Calculated properties

Mn at the Σ5 (001) twist grain boundary in bcc Mo, substituting for Mo, 1.01 solute atoms per nm²; LDA + Landauer transport (remark: the same calculation in r2SCAN missed its lab check on pure metals' clean boundaries; what a magnetic solute adds depends strongly on the functional; the functionals differ on the solute's moment; may not be converged; its magnetic state is unsure); added area-specific resistance vs. the undoped boundary: 0.010 fΩ m²; AR: 1.06 fΩ m²; average probability of electron reflection: 57.7 %; Landauer conductance per unit area: 0.5452 ×10¹⁵ S/m²